First-principles data

| crystal | space group | system | theory | remark | result |
|---|---|---|---|---|---|
| yttrium gold silicide YAuSi | P-6m2 | - | r2SCAN meta-GGA | - | ΔHf -0.92 eV per atom |
| Ba2Ga3Si | P-6m2 | Sb substituting for Si, 1 in 4 | r2SCAN+SOC | doubtful: it includes the strain energy of another functional's geometry | energy of substitution -0.66 eV |
| calcium zinc silicide CaZnSi | P63/mmc | V_Si⁰, 24-atom host supercell | HSE06 hybrid DFT | - | average DOS within approximately ±0.4 eV of the Fermi level 0.290 states/eV per atom |
| intermetallic AuCu2 | I4/mmm | - | MVS | - | average DOS within approximately ±0.4 eV of the Fermi level 0.290 states/eV per atom |
| BiInMn2O6 | R3 | Sn substituting for Bi, 1 in 4 | vdW-DF-C09 | doubtful: it includes the strain energy of another functional's geometry | energy of substitution 0.44 eV |
| InBiTe | Pnma | - | DFT-LDA | doubtful: it includes the strain energy of another functional's geometry | ΔHf -0.16 eV per atom |
| TiCo2Ni3Al4 | P4mm | Pb substituting for Al (site 3 of 4), 1 in 16 | r2SCAN meta-GGA | - | energy of substitution 3.19 eV |
| NbTi5O12 | C2/m | neutral O vacancy (site 1 of 5), 36-atom cell | r2SCAN meta-GGA | - | average DOS within approximately ±0.4 eV of the Fermi level 0.428 states/eV per atom |